DFT results

monoclinic Al<sub>2</sub>O<sub>7</sub>Si<sub>2</sub> (C2/c, #15) by r²SCAN+rVV10 => static permittivity 6.4
orthorhombic Al<sub>2</sub>N<sub>2</sub>O<sub>3</sub>SiSr (P2<sub>1</sub>2<sub>1</sub>2<sub>1</sub>, #19) by r2SCAN => static permittivity 10.6
Be2SiO4 (R-3) by r²SCAN+rVV10 => static permittivity 5.9 [experimental value: static permittivity 6.22]
alpha-quartz silicon(IV) oxide (P3<sub>2</sub>21, #154) by r²SCAN+rVV10 => static permittivity 4.5 [experimental value: static permittivity 4.52 (quartz)]
triclinic nickel(II) metavanadate (NiV<sub>2</sub>O<sub>6</sub>) (P-1, #2) by r²SCAN+U, with HSE06's ε∞ => static permittivity 14.6
orthorhombic silicon nitride imide (Si<sub>2</sub>N<sub>3</sub>H) (Cmc2<sub>1</sub>, #36) by r²SCAN+rVV10 => static permittivity 6.6
normal spinel cobalt gallate by r²SCAN+U, with HSE06's ε∞ => static permittivity 10.4 [experimental value: static permittivity 9.2 (spinel, single crystal, 0.2-9.2 GHz)]